DFT results

Within r²SCAN, HfZrGe2O8 in I-4 (remark: doubtful: it includes the strain energy of another functional's geometry) is found to have a heat of formation of -2.86 eV/atom.
Within rev-vdW-DF2, Pb2Si3C4Ge in P3m1 (+1.5% (0001) biaxial strain, out-of-plane dimension fixed) is found to have a density of states within about 0.2 eV of the Fermi energy of 0.164 states/eV per atom, an E(ε) − E(0) of 6.678 meV atom⁻¹ and a half-trace of the in-plane stress tensor (compression negative) of 4.641 GPa.